DFT results

Calculations on MoSi₂ (P4/mmm, No. 123) with r2SCAN yield a DOS near EF (about ±0.2 eV) of 0.564 states/eV per atom and an average band velocity magnitude at EF of 3.206 10⁵ m/s. Calculations on MnInSn (I4mm) with r2SCAN yield a mean atomic volume of 22.0 A^3/atom.